r2SCAN ΔSCF on r2SCAN+rVV10 geometries gives a C atom (bonded to 2 H, O and C) of intact adsorbed EtOH on clean (110)-oriented NiAl surface (adsorption density 1.08 nm⁻²) (remark: not checked against measurements; the hole is probably overscreened in this small cell) a core-level C 1s binding-energy shift (relative to C bonded to 2 H, O and C in gaseous EtOH, after adding the adsorbate-free surface's work function) of -0.49 eV and a final-state (screening) part of the C 1s shift (relative to C bonded to 2 H, O and C in gaseous EtOH, after adding the adsorbate-free surface's work function) of -2.31 eV.
RPBE ΔSCF on r2SCAN+rVV10 geometries predicts that a C atom (bonded to O and Ru) of intact adsorbed tricarbonyl(2,3-dimethylbutadiene)ruthenium on clean (100)-oriented TiN surface (adsorption density 0.86 nm⁻²) (remark: not checked against measurements) has a C 1s CLS with the bare-surface work function added, vs. gaseous Ru(dmbd)(CO)3 (C site bonded to O and Ru) of -3.83 eV.
HSE06 ΔSCF on r2SCAN+rVV10 geometries gives a C atom (in a molecule with no bond to the surface; bonded to H and 2 O) of intact adsorbed HCOOH on amorphous SiO2 with 4.1 OH per nm² (coverage 0.69 per nm²) (remark: not checked against measurements; one small patch, and a learned potential made the glass; the surface is metastable, as it has a lower form; less sure, as electrons probably drifted into a level that the hole pulls down) a C 1s XPS peak shift on the binding-energy scale (zero at C bonded to H and 2 O in gas-phase HCOOH) of -0.12 eV.
PBEsol ΔSCF on HSE06 geometries predicts that a C atom (bonded to 1 C at 1.60 Å and 3 Si at 1.88 to 1.92 Å; 1.2 Å from the defect's centre; 1.3 Å into the 4H-SiC from the interface at the Si face (0001) of 4H-SiC) at a regular C-C bond with added H (charge -1; 0.5 Å into the 4H-SiC from the interface at the Si face (0001) of 4H-SiC) in a stack of SiO2/4H-SiC (polar faces, model 4) (remark: atoms' shifts narrowly missed their lab check; one small model of the interface; the named bond stays whole, and another breaks) has a C 1s CLS vs. the same atom with the defect absent of -0.62 eV, a C 1s ΔBE, initial-state part (with defect minus without, same atom) of -0.73 eV and a final-state (screening) contribution to the C 1s binding energy shift relative to the same atom in the defect-free structure of 0.11 eV.
PBEsol ΔSCF on r2SCAN+rVV10 geometries gives a C atom (bonded to 3 H and C) of intact adsorbed EtSH on aminated m-HfO2(001) with 3.8 bridging NH2/nm² and 3.8 bridging OH/nm² (adsorption density 0.95 nm⁻²) (remark: not checked against measurements; the surface is metastable, as it has a lower form) a C 1s core-level shift vs. C bonded to 3 H and C in gaseous EtSH of -0.77 eV.
RPBE ΔSCF on r2SCAN+rVV10 geometries predicts that a C atom (bonded to 2 O and C) of intact adsorbed CF3COOH on Cu(111) (clean surface) (adsorption density 1.14 nm⁻²) (remark: not checked against measurements) has a C 1s CLS (reference: C bonded to 2 O and C in CF3COOH gas, adsorbate-free surface WF added) of -3.83 eV.
PBEsol ΔSCF on r2SCAN+rVV10 geometries predicts that a C atom (bonded to O and 2 C, and to Si of the surface) of intact adsorbed acetone on NiSi(010) (clean surface, Pnma indexing, b = shortest axis) (adsorption density 0.89 nm⁻²) (remark: not checked against measurements; the thin slab distorts; the surface is metastable, as it has a lower form) has a core-level C 1s binding-energy shift (relative to C bonded to O and 2 C in gaseous acetone, after adding the adsorbate-free surface's work function) of -3.48 eV.
HSE06 ΔSCF on r2SCAN+rVV10 geometries gives a C atom (in a molecule with no bond to the surface; bonded to 2 O and C) of intact adsorbed acetic acid on hydroxylated α-Al2O3(0001), with 15.3 bridging OH per nm² (coverage 0.73 per nm²) (remark: not checked against measurements; less sure, as electrons probably drifted into a level that the hole pulls down) a ΔBE(C 1s) vs. C bonded to 2 O and C in AcOH(g) of -1.60 eV.
PBEsol ΔSCF on r2SCAN+rVV10 geometries predicts that a C atom (bonded to 3 H and C) of intact adsorbed C2H6 on bare C54-phase TiSi2(001) (adsorption density 0.64 nm⁻²) (remark: not checked against measurements; the thin slab distorts; the surface is metastable, as it has a lower form) has a C 1s CLS (reference: C bonded to 3 H and C in C2H6 gas, adsorbate-free surface WF added) of -1.44 eV.
HSE06 ΔSCF on r2SCAN geometries predicts that C on N's site next to a vacancy of O in Si2N2O in Cmc21 (charge +1, atom: C with 3 Si at 1.67 to 1.77 Å, part of the defect) (remark: such values missed their lab check) has a C 1s core-level binding energy shift relative to substitutional C on the N site in charge state -1 of 2.10 eV.
r2SCAN ΔSCF on r2SCAN+rVV10 geometries gives a C atom (in C4F5; bonded to 2 C and F) of reacted hexafluorobutadiene (split into C4F5 (on Si) and F (on Si)) on OH/H-terminated Si(100)-(2×1) (one of each per dimer, all OH on the same side of the dimer row) (adsorption density 0.85 nm⁻²) (remark: not checked against measurements; other products may be lower) a core-level C 1s binding-energy shift (relative to C bonded to 2 C and F in gaseous C4F6) of -2.02 eV, an initial-state part of the C 1s shift (relative to C bonded to 2 C and F in gaseous C4F6) of -0.43 eV and a final-state (screening) part of the C 1s shift (relative to C bonded to 2 C and F in gaseous C4F6) of -1.59 eV.
r2SCAN ΔSCF on r2SCAN+rVV10 geometries predicts that a C atom (bonded to 3 H and N; C-N 1.45 Å) of intact adsorbed HfCp(NMe2)3 on O(2×1)/Mo(110) with threefold-hollow adsorption at θ_O = 0.5 (adsorption density 0.89 nm⁻²) (remark: not checked against measurements; at best metastable, as a reacted form is lower; the hole is probably overscreened in this small cell) has a chemical shift ΔE_b of the C 1s core level, vacuum-referenced by adding the adsorbate-free surface's work function, relative to C bound to 3 H and N in an isolated HfCp(NMe2)3 molecule of -0.41 eV and a final-state (screening) part of the C 1s shift (relative to C bonded to 3 H and N in gaseous HfCp(NMe2)3, after adding the adsorbate-free surface's work function) of -1.49 eV.
HSE06 ΔSCF on r2SCAN geometries gives P on Si's site next to interstitial F in 4H-SiC in P63mc (4H polytype, charge 0, on the Si site with 4 C at 1.88 to 1.89 Å, atom: C with 1 P at 1.85 Å, 3 Si at 1.87 to 1.98 Å and 1 F at 2.24 Å, 1.8 Å from the defect) (remark: such values missed their lab check) a C 1s core-level shift relative to the same site in the perfect crystal of 0.57 eV and a C 1s core-level shift with respect to the site-averaged pristine bulk value of 0.54 eV.
r2SCAN ΔSCF on r2SCAN+rVV10 geometries gives a C atom (bonded to 2 H, C and Ru; one of 2 alike) of intact adsorbed tricarbonyl(2,3-dimethylbutadiene)ruthenium on (0001) face of ruthenium with 25% of its hcp hollows filled by oxygen in a 2×2 superstructure (adsorption density 0.99 nm⁻²) (remark: not checked against measurements; at best metastable, as a reacted form is lower) a core-level C 1s binding-energy shift (relative to C bonded to 2 H, C and Ru in gaseous Ru(dmbd)(CO)3, after adding the adsorbate-free surface's work function) of -0.94 eV, an initial-state part of the C 1s shift (relative to C bonded to 2 H, C and Ru in gaseous Ru(dmbd)(CO)3, after adding the adsorbate-free surface's work function) of 1.01 eV and a final-state (screening) part of the C 1s shift (relative to C bonded to 2 H, C and Ru in gaseous Ru(dmbd)(CO)3, after adding the adsorbate-free surface's work function) of -1.95 eV.
HSE06 ΔSCF on r2SCAN+rVV10 geometries predicts that a C atom (in C3H9Si; bonded to 3 H and Si; one of 3 alike) of reacted SiHMe3 (split into C3H9Si (on N) and H (on Si)) on NH2/NH-terminated a-Si3N4 (4.3 NH2 nm⁻², 4.3 NH nm⁻²) (adsorption density 0.86 nm⁻²) (remark: not checked against measurements; one small patch, and a learned potential made the glass; the surface is metastable, as it has a lower form; other products may be lower) has a core-level C 1s binding-energy shift (relative to C bonded to 3 H and Si in gaseous SiHMe3) of -1.30 eV.
r2SCAN ΔSCF predicts that C on N's site next to a vacancy of N in BN in F-43m (charge +2, atom: C with 4 B at 1.48 to 1.64 Å, part of the defect) (remark: such values missed their lab check) has a C 1s core-level binding energy shift relative to substitutional C on the N site in charge state -1 of 2.49 eV, a C 1s initial-state CLS vs. C_N (q = -1) of 2.69 eV and a final-state relaxation contribution to the C 1s BE shift (reference: C on the N sublattice at charge -1) of -0.20 eV.
r2SCAN ΔSCF on r2SCAN+rVV10 geometries gives a C atom (in C2H5S; bonded to 2 H, C and S) of reacted EtSH (split into C2H5S (on Zr) and H (on O)) on surface-hydroxylated m-ZrO2(-111) (4.5 OH_br/nm²) (adsorption density 0.75 nm⁻²) (remark: not checked against measurements; other products may be lower) a core-level C 1s binding-energy shift (relative to C bonded to 2 H, C and S in gaseous EtSH) of -1.91 eV, an initial-state part of the C 1s shift (relative to C bonded to 2 H, C and S in gaseous EtSH) of -0.37 eV and a final-state (screening) part of the C 1s shift (relative to C bonded to 2 H, C and S in gaseous EtSH) of -1.54 eV.
PBEsol ΔSCF on r2SCAN+rVV10 geometries gives a C atom (in C2H6ClSi; bonded to 3 H and Si; one of 2 alike) of reacted SiMe3Cl (split into C2H6ClSi (on Ga and N) and CH3 (on Ga)) on clean (10-10)-oriented GaN surface (adsorption density 1.01 nm⁻²) (remark: not checked against measurements; other products may be lower) a C 1s photoelectron line shift in binding energy, with C coordinated to 3 H and one Si in TMCS vapor set to zero of -0.80 eV.
HSE06 ΔSCF on r2SCAN+rVV10 geometries gives a C atom (in C6H18HfN3; bonded to 3 H and N; one of 6 alike) of the adsorbed product of the step O-H* + Hf(NMe2)4 → O-Hf(NMe2)3* + HNMe2 on GaAs(110), with one OH on each top Ga and one H on each top As (coverage 0.74 per nm²) (remark: not checked against measurements; the surface is metastable, as it has a lower form; the product may have lower forms) a shift of the carbon 1s binding energy from that of carbon bonded to 3 H and one N in tetrakis(dimethylamino)hafnium vapour of -0.88 eV.
PBEsol ΔSCF on r2SCAN+rVV10 geometries predicts that a C atom (in C4H12N, which has no bond to the surface; bonded to 2 H, N and C) of reacted BuNH2 (turned into C4H12N (with H from the slab, with no bond to the surface)) on hydroxylated anatase TiO2(001) slab with 4.7 terminally bound OH per nm² of surface (adsorption density 0.78 nm⁻²) (remark: not checked against measurements; the real surface's full reconstruction is left out; other products may be lower) has a core-level C 1s binding-energy shift (relative to C bonded to 2 H, N and C in gaseous BuNH2) of 0.84 eV.
HSE06 ΔSCF on r2SCAN+rVV10 geometries predicts that a C atom (in C3H9Si; bonded to 3 H and Si; one of 3 alike) of the adsorbed product of the step O-H* + SiMe3(NMe2) → O-SiMe3* + HNMe2 on hydroxylated bixbyite In2O3(111) surface with 3.4 bridging OH groups per nm² (adsorption density 0.56 nm⁻²) (remark: not checked against measurements; the product may have lower forms) has a C 1s BE shift referenced to C attached to 3 H and one Si in TMSDMA vapor of -1.18 eV.
r2SCAN ΔSCF on r2SCAN+rVV10 geometries gives a C atom (bonded to H, 2 C and Pt, and to Si of the surface) of intact adsorbed Pt(MeCp)Me3 on adsorbate-free (111) surface of CoSi2 with Si/Co/Si as its top three atomic layers (adsorption density 0.91 nm⁻²) (remark: not checked against measurements) a core-level C 1s binding-energy shift (relative to C bonded to H, 2 C and Pt in gaseous Pt(MeCp)Me3, 1.41, 1.43 and 2.33 Å from its heavy neighbours, after adding the adsorbate-free surface's work function) of -0.15 eV, an initial-state part of the C 1s shift (relative to C bonded to H, 2 C and Pt in gaseous Pt(MeCp)Me3, 1.41, 1.43 and 2.33 Å from its heavy neighbours, after adding the adsorbate-free surface's work function) of 1.83 eV and a final-state (screening) part of the C 1s shift (relative to C bonded to H, 2 C and Pt in gaseous Pt(MeCp)Me3, 1.41, 1.43 and 2.33 Å from its heavy neighbours, after adding the adsorbate-free surface's work function) of -1.98 eV.
r2SCAN ΔSCF on r2SCAN+rVV10 geometries predicts that a C atom (bonded to 3 H and C; one of 4 alike) of intact adsorbed Si(OEt)4 on amorphous InGaZnO4 bearing 6.9 OH groups per square nanometer (adsorption density 0.86 nm⁻²) (remark: not checked against measurements; one small patch, and a learned potential made the glass; the surface is metastable, as it has a lower form; partly dissociated, with a bond stretched by over 18%; a bond of the surface opens) has a core-level C 1s binding-energy shift (relative to C bonded to 3 H and C in gaseous Si(OEt)4) of -0.99 eV, an initial-state part of the C 1s shift (relative to C bonded to 3 H and C in gaseous Si(OEt)4) of -0.02 eV and a final-state (screening) part of the C 1s shift (relative to C bonded to 3 H and C in gaseous Si(OEt)4) of -0.97 eV.